Task: estimate the DFT-r2SCAN result for SrSb2O6 in P63/mcm, no. 193 (T = 300 K).
Answer: a-axis phonon thermal conductivity κ_ph 14 W/(m·K), phonon thermal conductivity along b 14 W/(m·K) and c-axis lattice thermal conductivity 5.6 W/(m·K)

Q: What does DFT-r2SCAN give for Ca2(Se2O5)(SeO3) in P-1 (at 600 K)?
A: The κ_ph is 0.94 W/(m·K), the lattice thermal conductivity κ_l in the absence of isotopic disorder is 0.94 W/(m·K), the κ_ph with boundary scattering for 100 nm grains is 0.89 W/(m·K), the phononic thermal diffusivity is 0.37 mm²/s, the heat capacity at constant volume (C_v) is 2.54 MJ/(m³ K) and the mode-heat-capacity-weighted average anharmonic linewidth as a percentage of frequency is 7.7.